Calculated properties

ZnGaAlSeTe₃ (space group P1) by GGA-PBEsol => incompressibility 36 GPa
Mo₃AsP₂ (space group P6̄m2) by PET-OMat-S (machine-learned potential) => incompressibility 198 GPa
NaAuP₂ (space group Cm) by MACE-MPA-0 (machine-learned potential) => incompressibility 38 GPa
LiCuInAlS4 (space group I-4) by revPBE0 => incompressibility 54 GPa
TaRu₂Ag (space group I4̄m2) by GGA-PBEsol => incompressibility 254 GPa
Al6P3SbAs2 (space group Cm) by MACE-MPA-0 (machine-learned potential) => incompressibility 81 GPa
ordered In₀.₈Al₀.₂P (space group I4̄m2) by GFN1-xTB (tight binding) => incompressibility 69 GPa
Pb₃Ge₃Si₂ (space group Pmm2) by GGA-PBEsol => incompressibility 49 GPa
Zr₂NbAuN (space group P4/mmm) by MACE-MPA-0 (machine-learned potential) => incompressibility 162 GPa
Na₃ClF₂ (space group P3̄m1) by GGA-PBEsol => incompressibility 38 GPa
V₃Si₅Ge (space group C2) by MACE-MPA-0 (machine-learned potential) => incompressibility 210 GPa
ZrNiCuAl (space group P3̄m1) by HSE06 hybrid DFT => incompressibility 142 GPa